crystal; system; theory; remark; result
Si₃N₄ (amorphous, surface F: 4.3 nm⁻², surface NH: 4.3 nm⁻²); "etch step (*N)2SiF2 + HCl(g) → (*N)SiClF2 + *NH (HCl breaking the Si-N back bond; once the site has reacted with 1 HF), at the Si that starts bonded to F at 1.58, F at 1.58, N at 1.72 and N at 1.74 Å, whose 1.72 Å bond breaks, 1.16 nm² cell"; rev-vdW-DF2//r2SCAN+rVV10; "not checked against measurements; its edge-sharing tetrahedra may be unusually reactive; one patch of a glass that a learned potential made; one site of one small amorphous model; the surface is metastable, as it has a lower form"; E(product) − E(separated reactants) -0.22 eV
reaction Ru(acac)(CO)2* → Ru(CO)2* + acac* on Ru/Si-terminated CsCl-type RuSi(110); acac: acetylacetonate; r2SCAN+rVV10//rev-vdW-DF2; this method puts whole depositions too far uphill; surface reaction energy ΔE, each adsorbate in its own cell 0.49 eV
reaction SiCl₄(a) → SiCl₃(a) + Cl(a) on δ-Ni₂Si(100), Ni termination, b < a < c axis convention; -; r2SCAN+rVV10//rev-vdW-DF2; not checked against measurements; surface reaction energy ΔE, each adsorbate in its own cell -1.18 eV
reaction Si2* → 2 Si* on Si-terminated PtSi(011) (axes b < a < c); -; r2SCAN+rVV10//rev-vdW-DF2; not checked against measurements; surface reaction energy ΔE, each adsorbate in its own cell 0.13 eV
scission of surface-bound IrH(PF₃) into surface-bound IrH and PF₃ on Ir(111); -; r2SCAN+rVV10//rev-vdW-DF2; this method puts whole depositions too far uphill; surface reaction energy ΔE, each adsorbate in its own cell -0.07 eV
dissociation of Mo((CH₃)₃CN)* into Mo* and (CH₃)₃CN* on Si-terminated Mo₅Si₃(110); -; RPBE//rev-vdW-DF2; this method puts whole depositions too far uphill; surface reaction energy ΔE, each adsorbate in its own cell 0.42 eV
the reaction (Cp)* → cyclo[CCHCHCHCH]* + H* on Co/Si-terminated CoSi2(110); -; RPBE//rev-vdW-DF2; not checked against measurements; surface reaction energy ΔE, each adsorbate in its own cell 0.31 eV
the reaction MoO2Cl2* → MoO2Cl* + Cl* on Mo/Si-terminated tetragonal MoSi2(110); -; r2SCAN+rVV10//rev-vdW-DF2; this method puts whole depositions too far uphill; surface reaction energy ΔE, each adsorbate in its own cell 0.14 eV
(-111) surface of hydroxylated monoclinic HfO₂, 2.3 bridging and 2.3 terminal OH/nm²; etch step *Hf + *OH + HCl(g) → *Hf-Cl + H2O(g) (HCl turning OH into H2O), 1.31 nm² cell; ωB97M-V//r2SCAN+rVV10; "not checked against measurements; other bonds change too"; "energy of the separated products relative to the separated reactants 1.74 eV; final-state energy before desorption, relative to the separated reactants -1.41 eV"
reaction HCOOH* + I* → HCOO* + HI* on the Mo(111) surface; -; optB88-vdW//rev-vdW-DF2; not checked against measurements; surface reaction energy ΔE, each adsorbate in its own cell 1.38 eV
direct dissociation of SiC* to adsorbed C and adsorbed Si over Ru(0001); -; r2SCAN+rVV10//rev-vdW-DF2; not checked against measurements; surface reaction energy ΔE, each adsorbate in its own cell -0.44 eV
amorphous Al₂O₃ with 7.2 OH/nm²; "reaction O-H* + Mo(NtBu)2(NMe2)2 → O-Mo(NtBu)2(NMe2)* + HNMe2 (Mo(NtBu)2(NMe2)2 = bis(tert-butylimido)bis(dimethylamido)molybdenum) at a full inhibitor layer of bis(dimethylamino)dimethylsilane (bound by SiMe2(NMe2)2 + H* → SiC4H12N* + C2H7N; 1.8 per nm²), 1.11 nm² cell"; HSE06-D3(BJ)//r2SCAN+rVV10; "not checked against measurements; one patch of a glass that a learned potential made; the separated products may be too high; the slab has a lower form"; reaction energy to the fully separated products, referenced to the separated reactants 0.21 eV
amorphous SiO₂ with 4.1 OH/nm²; "reaction [CH3O3S]* + Hf(NMe2)4 → NMe2* + [CH3O3S]Hf(NMe2)3 (Hf(NMe2)4 = tetrakis(dimethylamido)hafnium) at a full inhibitor layer of methanesulfonic acid (bound by MeSO3H + OH* → CH3SO3* + H2O; 3.4 per nm²), 1.45 nm² cell"; optB88-vdW//r2SCAN+rVV10; "not checked against measurements; one patch of a glass that a learned potential made; the slab has a lower form"; reaction energy to the adsorbed products, relative to the separated reactants -1.78 eV
clean Si(100)-p(2×2) with buckled dimers; "etch step (*Si)2(*SiI)SiI → the surface without it + SiI2(g) (SiI2 leaving, with its neighbour's I; once the site has reacted with 1 I2), 1.18 nm² cell"; rev-vdW-DF2//r2SCAN+rVV10; "not checked against measurements; for the first to leave a perfect terrace; it's only for a move to another site"; ΔE to the adsorbed final state, prior to desorption 2.53 eV
Cl atom transfer from adsorbed SiHCl₃ to the Si-terminated (112) surface of tetragonal WSi₂, leaving SiHCl₂*; -; RPBE//rev-vdW-DF2; not checked against measurements; surface reaction energy ΔE, each adsorbate in its own cell -1.32 eV
surface reaction cyclo[CH₂CH₂CH₂CHCHCH](ads) → chd(ads) + H(ads) on Co(0001); chd: 1,3-cyclohexadiene; RPBE//rev-vdW-DF2; not checked against measurements; surface reaction energy ΔE, each adsorbate in its own cell 0.12 eV